PET-OMAD-S (machine-learned potential) gives Ca₂CdPSb (space group Cmc2₁, no. 36) a Voigt–Reuss–Hill shear modulus of 28.04 GPa, an E_Hill of 69.57 GPa, a highest Γ-point phonon frequency of the simulation cell of 265.4 cm⁻¹, a Poisson's ratio (Voigt–Reuss–Hill average) of 0.241, a longitudinal sound speed in the polycrystalline material of 4.301 km s⁻¹ and a polycrystalline shear wave velocity of 2.514 km s⁻¹.